- hcp silver (P63/mmc), Ni at a substitutional site, 1 in 36: hybrid DFT (HSE06) N(E) within ~0.4 eV of E_F 0.268 states/eV per atom